Calculated properties

## CuAu-type In$_{0.5}$Ga$_{0.5}$As, H$_{i}$-V$_{As}$ complex, In and Ga in alternate (001) planes (the real alloy is mostly random), charge +2, atom: In with 1 H at 2.02 Å and 3 As at 2.61 to 2.66 Å, 2.0 Å from the defect
PBEsol ΔSCF on r2SCAN geometries results
remark: such values missed their lab check, which had only other elements; one k-point can split like atoms by about 0.3 eV
ΔBE(In 3d) vs. defect-free bulk: 0.58 eV

## amorphous oxide of In and Ga in the atomic ratio 1:5, In atom (with a share of the trapped electrons; neighbours O at 2.16, 2.19, 2.48 and 2.56 Å; nearest metal Ga at 2.61 Å; 1.82 Å from the defect) at an O vacancy holding one H (charge -1; as H on metal; the missing O was bonded to 3 Ga; nearest metals Ga at 1.6 Å, In at 1.8 Å, Ga at 2.1 Å, Ga at 3.1 Å and Ga at 3.4 Å)
r2SCAN ΔSCF results
remark: not checked against measurements; a learned potential made the glass; metals trap two of the electrons, and in HSE06 such forms are almost never as stable as charge +1; without the cell's charged background, about 0.2 eV higher per unit of positive charge
indium 3d core-level binding energy minus its mean value in the film without defects: -0.62 eV